formula & space group & system & functional & remark & electron effective mass [m_e] \\
\hline
tetragonal SnGeS₄ & I4̄ & - & sX-LDA & doubtful: it relaxed to a cell whose proportions differ from the given one's by over 8% & 0.31 \\
monoclinic CsKGe₂F₆ & Pm & - & mBJ & doubtful & 1.56 \\
monoclinic Na₃LiSr₂Se₄ & Cm & - & PBEsol & - & 0.22 \\
hexagonal Rb₂Ag₂SeTe & P6̄m2 & - & r2SCAN & doubtful: the gap is so narrow that the bands may be inverted & 0.10 \\
NaLuRuH6 & F-43m & - & AM05 & - & 0.62 \\
orthorhombic Al₃InO₄ & Amm2 & - & PBEsol & - & 0.99 \\
monoclinic zirconium tungstate & C2/m & - & LDA & - & 0.79 \\
tetragonal KBa₂BiO & P4/mmm & - & mTASK & - & 0.23 \\
orthorhombic Ag₂CdSiS₂Se₂ & Fmm2 & - & r2SCAN & - & 0.16 \\
hexagonal Lu₂TeSeH₂ & P6̄m2 & superlattice with 1/1 periodicity & r2SCAN+D4 & - & 0.24 \\
cubic Be₂RuH₆ & Fm3̄m & - & PBEsol & doubtful & 0.67 \\
monoclinic CsHS₃ & P2₁ & - & BEEF-vdW & - & 1.24 \\
monoclinic FrRbKH₃ & C2/m & - & r2SCAN & doubtful & 0.45 \\
trigonal NaRhS₂ & P3̄m1 & - & TASK & doubtful & 0.49 \\
orthorhombic MgHgS₂ & Pmn2₁ & - & HISS & - & 0.25 \\
tetragonal YAgOSe & P4/nmm & - & r2SCAN & - & 0.25 \\
tetragonal MgBeGe₂As₄ & I4̄ & - & BEEF-vdW & - & 0.20 \\
monoclinic Hg₂AtBr₃ & Cm & - & rVV10 & - & 0.27 \\
trigonal Mg₂PbS₃ & P3̄m1 & - & r2SCAN+SOC & - & 0.44 \\
rhombohedral Sr₂LaTaO₆ & R3̄ & - & HSE06 & - & 0.65 \\
tetragonal CdHgZn₂Se₄ & I4̄ & - & GAM & - & 0.04 \\
tetragonal KIn₂TaSe₄ & I4̄2m & - & N12 & - & 1.11 \\
Y2WN4 & Fddd & - & r2SCAN+D3(BJ) & - & 0.37 \\
Ga2AlIn2As5 & R3m & - & TM & - & 0.04 \\
rhombohedral CaBi₂SnO₆ & R3 & - & r2SCAN+D3(BJ)-ATM & - & 0.93 \\
monoclinic NaLuAs₂O₇ & C2 & - & r2SCAN & - & 0.47 \\
rhombohedral Na₂SrPbI₆ & R3 & - & LDA & doubtful & 1.26 \\
monoclinic Ga₂AlB₂P₅ & Cm & - & HSE06 & - & 0.34 \\
tetragonal ScNaF₄ & P4/mmm & - & r2SCAN & - & 3.11 \\
cubic SrPdF₆ & Fm3̄m & - & r2SCAN & doubtful & 1.73 \\
monoclinic CsNaNb₂O₆ & Pm & - & r2SCAN & doubtful & 0.55 \\
K2SCl4Br2 & I4/m & - & PBEsol & - & 0.47 \\